Computed values

Formula & Symmetry & Case & Theory & Remark & Change in total cell magnetization due to one vacancy [Bohr magnetons] \\
\hline
orthorhombic Ge$_{2}$ON$_{2}$ & No. 36 & neutral nitrogen-site vacancy ($\mathrm{V_{N}}$) & r2SCAN & - & 1 \\
brannerite-type MnV$_{2}$O$_{6}$ & - & neutral oxygen-site vacancy ($\mathrm{v_{O}}$) & r²SCAN+U & - & 2 \\
tetragonal TlInTe2 & I4/mcm & neutral Tl vacancy & r²SCAN+rVV10 & - & 0.00 \\
monoclinic Cu$_{3}$AsSe$_{2}$S$_{2}$ & No. 5 & neutral copper-site vacancy ($\mathrm{V_{Cu}}$) & r2SCAN & - & 0.00 \\
orthorhombic Ag$_{2}$Zn$_{7}$ & No. 63 & neutral zinc-site vacancy ($\mathrm{V_{Zn}}$) & r2SCAN & - & 0.00 \\
ZnGeO$_{3}$ ilmenite & - & neutral oxygen-site vacancy ($\mathrm{V_{O}}$) & r2SCAN & - & 0.00 \\
PKU-5 (Al4B6O15) & - & neutral O vacancy & HSE06 & - & 0.00 \\
LiMoS2 & P-1 & neutral S vacancy & r2SCAN & - & 0.00 \\
monoclinic Hf$_{4}$CN$_{2}$ & No. 12 & neutral nitrogen-site vacancy ($\mathrm{V_{N}}$) & r2SCAN & - & 0.00 \\
Ba3W2O9 & R-3c & neutral W vacancy & r2SCAN & - & 0.00 \\
tetragonal Tl$_{2}$Hg$_{5}$Te$_{8}$ & No. 119 & neutral mercury-site vacancy ($\mathrm{V_{Hg}}$) & r²SCAN+rVV10 & - & 0.00 \\
Sr3MoO6 & R-3 & neutral O vacancy & r2SCAN & - & 1.99 \\
monoclinic Hf$_{5}$MoN$_{6}$ & No. 12 & neutral hafnium-site vacancy ($\mathrm{V_{Hf}}$) & r2SCAN & - & 0.00 \\
orthorhombic Cd$_{3}$Zn$_{2}$TeSe$_{4}$ & No. 44 & neutral cadmium-site vacancy ($\mathrm{V_{Cd}}$) & r²SCAN+rVV10 & - & 0.00 \\
beta-NbON & - & neutral niobium-site vacancy ($\mathrm{V_{Nb}}$) & r2SCAN & - & 1 \\
orthorhombic ZnIn$_{2}$GeN$_{4}$ & No. 31 & neutral nitrogen-site vacancy ($\mathrm{V_{N}}$) & r2SCAN & unsure & 0.00 \\
NiWO4 & P2/c & neutral W vacancy & r2SCAN & - & 0.00 \\
tetragonal BaAg$_{2}$Ge$_{2}$ & No. 139 & neutral barium-site vacancy ($\mathrm{V_{Ba}}$) & r2SCAN & - & 0.00 \\
orthorhombic Ga$_{2}$AlN$_{3}$ & No. 44 & neutral nitrogen-site vacancy ($\mathrm{V_{N}}$) & r2SCAN & - & 1 \\
CdI2-type HfSe$_{2}$ & - & neutral hafnium-site vacancy ($\mathrm{V_{Hf}}$) & r²SCAN+rVV10 & - & 0.00 \\
cubic SrSnO$_{3}$ & No. 221 & neutral oxygen-site vacancy ($\mathrm{V_{O}}$) & r2SCAN & - & 0.00 \\
orthorhombic Ca$_{4}$Ag$_{3}$Zn & No. 25 & neutral calcium-site vacancy ($\mathrm{V_{Ca}}$) & r2SCAN & - & 0.00 \\
rhombohedral Bi$_{4}$Te$_{3}$Se$_{3}$ & No. 160 & neutral tellurium-site vacancy ($\mathrm{V_{Te}}$) & r²SCAN+rVV10 & - & 0.00 \\
ScGaO3 & C2/m & neutral O vacancy & HSE06 & - & 0.00 \\
hexagonal SrBe$_{3}$O$_{4}$ & No. 190 & neutral oxygen-site vacancy ($\mathrm{V_{O}}$) & r2SCAN & - & 0.00 \\
tetragonal RbTbSe$_{4}$ & No. 125 & neutral terbium-site vacancy ($\mathrm{V_{Tb}}$) & r2SCAN & 4f moments left out & 0.00 \\
monoclinic NaInSi$_{2}$O$_{6}$ & No. 15 & neutral oxygen-site vacancy ($\mathrm{V_{O}}$) & r2SCAN & - & 0.00 \\
Ho6RhSb2 & P-62m & neutral Sb vacancy & r²SCAN+rVV10 & 4f moments left out & -1.9 \\
monoclinic Sc$_{2}$GeTe$_{4}$ & No. 12 & neutral tellurium-site vacancy ($\mathrm{V_{Te}}$) & r2SCAN & - & 0.00 \\
LaCrO3 & R-3c & neutral O vacancy & r2SCAN & - & 0.00 \\
Y2Zr2N3 & C2/m & neutral N vacancy & r2SCAN & - & 0.00 \\
maricite NaNiPO$_{4}$ & - & neutral oxygen-site vacancy ($\mathrm{V_{O}}$) & r²SCAN+U & - & 0.00 \\